First-principles data

r2SCAN+rVV10 gives amorphous Al0.25Ti0.125O0.625 (remark: a learned potential made the glass; this method failed its lab check; its conductivities tend to be low) an Allen–Feldman thermal conductivity κ_AF at 300 K of 1.39 W/m·K and a thermal diffusivity at 300 K of 0.543 mm²/s. r2SCAN+rVV10 gives a-Ge–S (32 at.% Ge and 68 at.% S) (remark: a learned potential made the glass; this method failed its lab check; its conductivities tend to be low) a κ_AF(600 K) of 0.218 W/m·K. r2SCAN+rVV10 gives a-ZrLaNbYOx (Zr:La:Nb:Y = 36:26:23:15) (remark: a learned potential made the glass; this method failed its lab check; its conductivities tend to be low) a κ_AF(600 K) of 0.994 W/m·K. DFT-r2SCAN gives amorphous WZr alloy (atomic ratio W:Zr = 75:25) (remark: a learned potential made the glass; some cells are partly ordered) a harmonic lattice specific heat C_V at 500 K of 0.153 J/(g K) and a harmonic lattice specific heat C_V at 600 K of 0.154 J/(g K). r2SCAN with HSE06's shift gives a-As–Se–S (34 at.% As, 32 at.% Se and 34 at.% S) (remark: a learned potential made the glass; this method failed a lab check: Tauc gap, between like materials) a calculated Tauc gap of 1.762 eV. DFT-r2SCAN predicts that amorphous Fe87P13 (remark: a learned potential made the glass) has a density of 7.27 g/cm^3. r2SCAN+rVV10 gives amorphous Si65B35 oxide (remark: a learned potential made the glass; this method failed its lab check; its conductivities tend to be low) a κ_AF(600 K) of 1.00 W/m·K. r2SCAN+rVV10 predicts that amorphous Al54K25Si16Sr5 oxide (remark: a learned potential made the glass) has a dielectric constant (electronic part) of 2.38 and a static permittivity ε_s of 7.22. r2SCAN+rVV10 gives amorphous Zr51Ti39Hf10 oxide (remark: a learned potential made the glass) a density of 5.350 g/cm^3, an E-modulus of 142.465 GPa, a mean cationic coordination number ⟨CN⟩ of 6.270, an average bond length d_avg of 2.064 Å and an E_form of -3.539 eV atom⁻¹. r2SCAN+rVV10 predicts that a-Hf-Zr-Y-O-N (cation ratio Hf:Zr:Y = 76:17:7, N/(N+O) = 0.47) (remark: a learned potential made the glass) has a harmonic lattice specific heat C_V at 100 K of 0.117 J/(g K), a harmonic lattice specific heat C_V at 150 K of 0.171 J/(g K), a harmonic lattice specific heat C_V at 200 K of 0.214 J/(g K), a harmonic lattice specific heat C_V at 250 K of 0.247 J/(g K), a harmonic lattice specific heat C_V at 300 K of 0.270 J/(g K) and a harmonic lattice specific heat C_V at 400 K of 0.301 J/(g K). r2SCAN+rVV10 gives amorphous Zn50In29Ga21 oxide (remark: a learned potential made the glass) a harmonic lattice specific heat C_V at 500 K of 0.507 J/(g K) and a harmonic lattice specific heat C_V at 600 K of 0.521 J/(g K). r2SCAN+rVV10 gives a-Hf-La-Si-O-N (cation ratio Hf:La:Si = 50:39:11, N/(N+O) = 0.26) (remark: a learned potential made the glass; this method failed its lab check; its conductivities tend to be low) a κ_AF(600 K) of 0.800 W/m·K.